Crystal	Symmetry	Method	DOS near EF (about ±0.2 eV) [states/eV per atom]	Average band velocity magnitude at EF [10⁵ m/s]
Au₂Zn	I4/mmm	optB88-vdW	0.269	11.61